First-principles data

Q: What does r2SCAN+D3(BJ) give for monoclinic Sn2VSe6 (#12) (+2% axial strain in the [010] direction)?
A: The longest distance from V to its first shell of neighbours is 2.577 Å and the mean transverse strain is -0.677 %.

Q: What does r²SCAN give for tetragonal Li2Au2La (#139) (biaxial ε∥ = +0.8%, (001) plane)?
A: The density of states within about 0.2 eV of the Fermi level is 0.453 states/eV per atom, the energy relative to the unstrained cell is 0.729 meV/atom and the mean in-plane stress, positive in tension is 0.738 GPa.

Q: What does RPA@r2SCAN give for tetragonal HfGeN2O (#107)?
A: The formation energy is -1.18 eV per atom.

Task: estimate the GGA-PBEsol result for cubic AlCoMn2 (#216) (biaxial ε∥ = +1.5%, (110) plane) (remark: doubtful).
Answer: volume 11.5 Å³ per atom